{"formula": "LaCo2GeP", "sg": "I4mm", "xc": "DFT-HSE06", "remark": "doubtful: it includes the strain energy of another functional's geometry", "formation energy per atom [eV per atom]": -0.75}
{"formula": "MgK₂ZnH₄F₂", "sg": "I4/mmm, no. 139", "xc": "DFT-PBEsol", "formation energy per atom [eV per atom]": -1.10}
{"formula": "Ta₃TiV₂C₆", "sg": "P3m1, no. 156", "xc": "r2SCAN+SOC", "formation energy per atom [eV per atom]": -0.72}
{"formula": "NaBeSb", "sg": "P6̄m2, no. 187", "xc": "DFT (LDA)", "formation energy per atom [eV per atom]": -0.14}
{"formula": "K2YTlI6", "sg": "R3", "xc": "DFT-r2SCAN", "formation energy per atom [eV per atom]": -1.63}
{"formula": "RbLi₂TeF", "sg": "P4/mmm, no. 123", "xc": "DFT-r2SCAN", "formation energy per atom [eV per atom]": -1.62}
{"formula": "3R-tantalum carbosulfide", "xc": "DFT (LDA)", "formation energy per atom [eV per atom]": -1.21}
{"formula": "Sc₄CNO₂", "sg": "I4/mmm, no. 139", "xc": "optB88-vdW", "remark": "doubtful: it includes the strain energy of another functional's geometry", "formation energy per atom [eV per atom]": -2.51}